Calculated properties

Calculations on GaIn₅As₃Sb₃ in P3m1 with PET-MAD-S 1.6 (machine-learned potential) yield a lowest ω_opt(Γ) (< 0 if imaginary) of 25.15 cm-1, an average lattice thermal conductivity at 300 K of 7.308 W/(m·K), a phonon thermal conductivity perpendicular to the c-axis at 300 K of 7.689 W/(m·K), a κ_L,c(300 K) of 6.546 W/(m·K) and a κ_l,avg (300 K, no isotope scattering) of 7.333 W/(m·K).

With HISS+SOC, we obtain for BeCd₂SeTe₂ in Imm2 a calculated electronic band gap of 1.87 eV.

Calculations on Sc₂PBi in P6₃/mmc (under 1.5 GPa) with HSE06 hybrid DFT yield a density of states N(E) averaged over approximately E_F ± 0.2 eV of 0.280 states/eV per atom.

Calculations on AgLa₅ in P4/mmm (+1% biaxial strain parallel to (110)) with HSE12s yield a density of states N(E) averaged over approximately E_F ± 0.2 eV of 1.444 states/eV per atom, an elastic strain energy of 0.877 meV per atom and an average of the two in-plane principal stresses (tension taken as positive) of 0.387 GPa.

With r2SCAN meta-GGA, we obtain for ordered SrLiSi₀.₅Ge₀.₅ in P4mm a formation energy per atom of -0.41 eV/atom.

Calculations on Ca2FeO3 in P-3m1 with HSE06 hybrid DFT (remark: without LO-TO splitting) yield a highest optical phonon frequency at Γ of 528 cm-1.

Calculations on lead diselenide in I4/mcm with r2SCAN+rVV10 yield an atomic volume of 26.6 Å³ per atom.

Calculations on AlB₂P₃ in P3m1 (under 4 GPa) with DFT (PBEsol) yield an atomic volume of 13.7 Å³ per atom.